First-principles data

Crystal	System	Method	Remark	Result
β-silicon nitride	Al atom occupying a Si lattice site paired with the H interstitial, charge 0, atom: N with 1 H at 1.06 Å, 2 Si at 1.78 Å and 1 Al at 1.92 Å, 1.1 Å from the defect	PBEsol ΔSCF on r2SCAN geometries	such values missed their lab check	N 1s XPS chemical shift vs. the equivalent site in the defect-free crystal 1.07 eV; N 1s XPS chemical shift vs. the mean of all nitrogen sites in the defect-free crystal 0.78 eV
dried amorphous SiO2 substrate with exposed, strained silicon sites and 1.4 × 10¹⁴ free OH groups per cm²	N atom (in C8H24N4Ta; bonded to 2 C and Ta; accepting an H bond from O; one of 4 alike) of reacted Ta(NMe2)5 (split into C8H24N4Ta (on O) and C2H6N (on Si)), adsorbate coverage of 0.69 per nm²	HSE06 ΔSCF on r2SCAN+rVV10 geometries	not checked against measurements; one small patch, and a learned potential made the glass; the surface is metastable, as it has a lower form; other products may be lower	core-level N 1s binding-energy shift (relative to N bonded to 2 C and Ta in gaseous Ta(NMe2)5, the mean over its unlike such atoms) 0.62 eV